Task: estimate the PBE result for a two-dimensional crystal of Bi$_{4}$Sb$_{4}$SeS$_{3}$Te$_{8}$ (remark: doubtful: it includes the strain energy of another functional's geometry).
Answer: energy of mixing from BiSbSeTe2 and BiSbSTe2 as such sheets -0.317 meV/atom